Cs3NbF8 (I-42m); DFT-r2SCAN (remark: without LO-TO splitting); highest optical phonon frequency at Γ 568 1/cm
demicheleite-(Cl) (bismuth sulfochloride) (Pnma, orthorhombic); DD-RSH-CAM with spin-orbit coupling; theoretical bandgap energy 2.22 eV; vs measured: band gap = 1.89 eV (SbSI type)
CdSn5P4 (I4/m, tetragonal); DFT-PBEsol; calculated density 6.28 g/cm3; DOS(E_F) 0.42 per eV per atom
Sn2As2Te5 (P-3m1); r2SCAN+rVV10; calculated density 6.42 g/cm3; crystal binding energy relative to isolated atoms 2.94 eV/atom
Rb3Tl2Cl5 (P4/mmm, tetragonal); r2SCAN, of the electrons alone, at long wavelengths; birefringence magnitude 0.080; refraction index 1.842
Rb2LiYCl6 (Fm-3m, cubic); r2SCAN+rVV10; average volume per atom 26.9 Å³/atom
ZnSe6 (C2, monoclinic); DFT-r2SCAN; average volume per atom 25.5 Å³/atom
Sn3Sb5 (P-3m1, trigonal); DFT-r2SCAN; net magnetic moment μ 0.00 Bohr magnetons per atom
Cu5Zn4Ga (P4/nmm, tetragonal); DFT-r2SCAN; width of the photon-energy interval showing hyperbolic behaviour 0.00 eV; CIELAB chroma C*_ab 7; CIELAB L* 76; a* (CIE 1976 L*a*b*) 6; CIE b* -4; minimum plasma frequency over polarization directions 8.48 eV
La2TeI2 (R-3m, rhombohedral); vdW-DF3-opt2; net magnetic moment μ 0.00 Bohr magnetons per atom
Mo3Pt (P2_1/m, monoclinic); DFT-r2SCAN; formation enthalpy -0.10 eV/atom
La2Mg (P-62m); DFT-r2SCAN; formation enthalpy -0.04 eV/atom
cubic cesium tin iodide (Pm-3m, cubic); DFT-r2SCAN; CBM effective mass 0.21 m0
YRh3CdIn (P3m1, trigonal); DFT-r2SCAN; formation enthalpy -0.61 eV/atom
NaZrMnH6 (P4/nmm, tetragonal); DD-r2SCANH with spin-orbit coupling; bandgap difference (lowest direct − fundamental, DD-r2SCANH) 0.14 eV
YScCl3 (C2/m, monoclinic); r2SCAN+rVV10 (remark: without LO-TO splitting); highest optical phonon frequency at Γ 297 1/cm
TaNb5As4Se10 (I4mm, tetragonal); DFT-HSE06; theoretical bandgap energy 1.33 eV
ZnInSbTe (Pmn2_1, orthorhombic); r2SCAN+rVV10 with independent particles and HSE06's gap; IPA optical dielectric constant 10.15; spread in the absorption edge across light polarizations 0.27 eV; maximum theoretical power conversion efficiency (PCE) of a solar absorber layer 100 nm thick 16.6 %; absorption coefficient at 589 nm 6.46 per μm
SrLaBr5 (P21/c); DFT-r2SCAN; average volume per atom 32.0 Å³/atom
ZnGaSiAs3 (Cm, monoclinic); r2SCAN+rVV10; electron effective mass for density of states calculations 0.47 m0; m*_e along the lightest axis 0.12 m0; largest principal value of the conduction-band effective mass tensor 0.70 m0; energy separation to the next conduction band at the CBM 0.97 eV; hole density-of-states effective mass 0.78 m0; hole effective mass in the lightest direction 0.11 m0
boron oxyfluoride (BOF) (Pca2_1, orthorhombic); DFT-HSE06; theoretical bandgap energy 11.19 eV
Y3GePo2 (P-3m1, trigonal); r2SCAN+rVV10; theoretical bandgap energy 0.00 eV
NaTl2Sn (I4/mmm); DFT-r2SCAN; average volume per atom 27.6 Å³/atom
hafnium disulfide (HfS2) (I4_1/amd, tetragonal); r2SCAN, with polar phonons by Feynman's polaron; large-polaron mass m_pol (electrons) 0.298 m0; m_pol* (large hole polaron) 1.126 m0